Q: What does AM05 give for monoclinic RePtSe$_2$Te$_2$ [Pm]?
A: The average DOS within approximately ±0.2 eV of the Fermi level is 0.540 states/eV per atom.

Task: estimate the PBEsol result for TiRuP [P-62m] (at 2 GPa).
Answer: average DOS within approximately ±0.2 eV of the Fermi level 0.739 states/eV per atom

Q: What does r²SCAN+rVV10 give for rhombohedral ScGeSbTe$_4$ [R3m] (-1% biaxial strain in the (0001) plane) (remark: doubtful)?
A: The average DOS within approximately ±0.2 eV of the Fermi level is 0.062 states/eV per atom.

Task: estimate the optB86b-vdW result for tetragonal SiTi [I$\bar{4}$m2] (on the lattice of SiSn).
Answer: average DOS within approximately ±0.2 eV of the Fermi level 0.522 states/eV per atom and mean Fermi speed 2.964 10⁵ m/s

Task: estimate the LDA result for Heusler SnAg$_2$Li [Fm$\bar{3}$m].
Answer: average DOS within approximately ±0.2 eV of the Fermi level 0.220 states/eV per atom and mean Fermi speed 12.50 10⁵ m/s

Task: estimate the r2SCAN result for orthorhombic Ta$_3$CN$_2$ [Amm2].
Answer: average DOS within approximately ±0.2 eV of the Fermi level 0.209 states/eV per atom

Q: What does PBE+D4 give for tetragonal copper(II) sulfide (CuS) [P4$_2$/mmc] (+3% uniaxial strain along [110], other dimensions held)?
A: The average DOS within approximately ±0.2 eV of the Fermi level is 0.394 states/eV per atom, the mean Fermi speed is 6.165 10⁵ m/s, the strain energy E$_s$ is 3.981 meV per atom and the stress along the uniaxial loading direction (positive for tension) is 2.254 GPa.

Q: What does r2SCAN give for MnP-type platinum monogermanide?
A: The average DOS within approximately ±0.2 eV of the Fermi level is 0.218 states/eV per atom.

Task: estimate the PBEsol result for orthorhombic ScGeGaTe$_4$ [F222] (on the lattice of ScGeSbTe4).
Answer: average DOS within approximately ±0.2 eV of the Fermi level 0.574 states/eV per atom

Task: estimate the LDA result for SiGe [R-3m] (on the lattice of SiSn) (remark: doubtful).
Answer: average DOS within approximately ±0.2 eV of the Fermi level 0.036 states/eV per atom

As measured, Cu (Fm-3m) has a shear modulus of 45 GPa (fcc), a Young's modulus of 130 GPa (soft), a Poisson's ratio of 0.34 (fcc, 298 K) and a longitudinal speed of sound of 4759 m/s (annealed).
Task: estimate the PBE+D3(BJ) result for cubic copper (Cu) [Fm$\bar{3}$m].
Answer: average DOS within approximately ±0.2 eV of the Fermi level 0.294 states/eV per atom, mean Fermi speed 11.06 10⁵ m/s, VRH shear modulus G 61.94 GPa, VRH Young's modulus 165.2 GPa, ν (Hill average) 0.333 and longitudinal acoustic velocity (polycrystalline average) 5.157 km/s

Q: What does PW91 give for monoclinic ordered Ba$_{0.5}$Ca$_{0.5}$Sb$_2$ [Pm]?
A: The average DOS within approximately ±0.2 eV of the Fermi level is 0.255 states/eV per atom.

Task: estimate the r2SCAN result for L12 SnPt$_3$.
Answer: average DOS within approximately ±0.2 eV of the Fermi level 0.275 states/eV per atom and mean Fermi speed 3.127 10⁵ m/s

Q: What does PBE give for rhombohedral BiCo$_3$InS$_2$ [R$\bar{3}$m] (+3% biaxial strain in the (0001) plane)?
A: The average DOS within approximately ±0.2 eV of the Fermi level is 0.483 states/eV per atom, the spin polarisation in the vicinity of the Fermi level is 31.18 % and the maximum local spin moment is 0.327 μB.

Task: estimate the rev-vdW-DF2 result for monoclinic CuGeO$_2$ [Cm].
Answer: average DOS within approximately ±0.2 eV of the Fermi level 0.429 states/eV per atom, spin polarisation in the vicinity of the Fermi level -51.33 % and maximum local spin moment 0.274 μB

Task: estimate the AM05 result for 3R-NbSe2 [R3m] (-3% biaxial strain in the (0001) plane).
Answer: average DOS within approximately ±0.2 eV of the Fermi level 0.808 states/eV per atom and mean Fermi speed 2.686 10⁵ m/s